α-cristobalite SiO₂ (101) with silanol number αOH = 4.9 nm⁻² (single silanols), Sb atom (in C6H18ClSb2Si2; bonded to 2 Si and Sb) of the adsorbed product of the step O-SbCl2* + Sb(SiMe3)3 → O-SbCl(Sb(SiMe3)2)* + SiMe3Cl (earlier: SbCl3 binds at O-H and loses Cl as HCl), surface concentration Γ = 0.61 nm⁻² by HSE06 ΔSCF on r2SCAN+rVV10 geometries (remark: not checked against measurements; the product may have lower forms; less sure, as electrons probably drifted into a level that the hole pulls down) -> core-level Sb 3d5/2 binding-energy shift (relative to Sb bonded to 3 Si in gaseous Sb(SiMe3)3) 0.32 eV